OFR2 run on YNiSi (P-6m2) finished: D(E) averaged from about 0.2 eV below to about 0.2 eV above EF = 0.874 states/eV per atom, Fermi velocity averaged over the Fermi surface = 3.946 10⁵ m/s
optB88-vdW run on Mg3ZrAu4 (Im-3m) finished: D(E) averaged from about 0.2 eV below to about 0.2 eV above EF = 0.658 states/eV per atom